{"formula": "AlTaO4 (aluminum tantalate)", "sg": "Pnc2", "xc": "DFT-r2SCAN", "bulk modulus [GPa]": 224}
{"formula": "Sc5Rh2", "sg": "C2/c", "xc": "DFT-r2SCAN", "interband ε2 (3 eV)": 14, "interband ε2 (5 eV)": 7.2}